We ran PET-OMAD-S (machine-learned potential) on CoCs2S2F [#164] and found that its bulk modulus is 56 GPa. When CdZn3SeS3 [Amm2] is calculated with r2SCAN+SOC, the hole eff. mass (directional harmonic avg.) is 0.393 mₑ. We ran DFT-HSE06 on PbAgO2 [P4/mmm] and found that its bulk modulus is 107 GPa. We ran DFT-HSE06 on LuGa2Ge2 [I4/mmm] and found that its computed bandgap is 0.00 eV.